DFT results

Within rev-vdW-DF2, Al(CH3)3 adsorbed on Mo(110) with an O precoverage of 10.7 nm⁻² (1.12 nm² cell) (remark: an adsorbed state may be short-lived; it may split as it lands; the layer has a lower arrangement that the search missed) is found to have a d_min(Al–Mo), adsorbate Al to surface Mo of 2.98 angstrom, a d_min(C–Mo), adsorbate C to surface Mo of 2.44 angstrom, a d_min(H–Mo), adsorbate H to surface Mo of 2.12 angstrom and a maximum Al-C bond length within the adsorbate of 2.05 angstrom.